compound	system	method	remark	result
ring-opening reaction of cyclo[CCCH2CH2CH(O)CCHCH]* to adsorbed CHCHCCH(O)CH2CH2CC over Ir(100)	-	rev-vdW-DF2	this method missed its lab check	ETS − EIS, with the adsorbed reactant as initial state 0.76 eV
HCOOH* → CHOH* + O* on Ru(10-15) with 2.4 nm⁻² of preadsorbed N,N'-dimethylacetamidinate	1.69 nm² cell, Me-amd: N,N'-dimethylacetamidinate	optB88-vdW//rev-vdW-DF2	the same calculation in rev-vdW-DF2 missed its lab check on clean surfaces' barriers	ETS − EIS, with the adsorbed reactant as initial state 0.67 eV; Ea,rev (from separately adsorbed products) 1.30 eV
RhCl(PF3)* dissociation to Rh(PF3)* + Cl* at the (100) surface of rhodium	-	r²SCAN+rVV10//rev-vdW-DF2	the same calculation in rev-vdW-DF2 missed its lab check	ETS − EIS, with the adsorbed reactant as initial state 0.06 eV
reaction Mo(PhEt)2* → Mo(PhEt)* + PhEt* on Mo(321) precovered with 5.4 CO per nm²	1.67 nm² cell, PhEt: ethylbenzene	rev-vdW-DF2	this method missed its lab check on clean surfaces' barriers; an adsorbate's ring lies on the surface, and has nearly left its metal	ETS − EIS, with the adsorbed reactant as initial state 0.40 eV